Simulation summary

At the WC level, ScMo<sub>5</sub> (C2/m, monoclinic) (at 6 GPa) shows a volume of 15.6 Å³ per atom.